First-principles data

Within MACE-MPA-0 (machine-learned potential), a neutral titanium vacancy in Ti2Si3 (space group P6_3/mmc, #194) (supercell of 40 atoms, under silicon-rich conditions) is found to have an E_form of 2.17 eV.